First-principles data

SiH(NMe2)3 adsorbed on α-cristobalite SiO2(101) with 4.9 single silanols per nm², molecular adsorption, coverage 0.61 nm⁻² by r²SCAN+rVV10 (remark: this method missed its lab check) => adsorption energy (negative if bound) -0.96 eV
CH3 adsorbed at the bare (0001) face of α-Al2O3, molecular adsorption, coverage 0.73 nm⁻² by rev-vdW-DF2//r²SCAN+rVV10 (remark: not checked against measurements) => adsorption energy (negative if bound) -0.69 eV
CF2 adsorbed on Si(100)-(2×1), with one OH and one H on each dimer, and every OH on the same side of the row, coverage 0.85 per nm², intact by RPA+rSE@PBEsol//r²SCAN+rVV10 (remark: not checked against measurements; at best metastable, as a reacted form is lower in r2SCAN+rVV10) => adsorption energy (negative if bound) -0.38 eV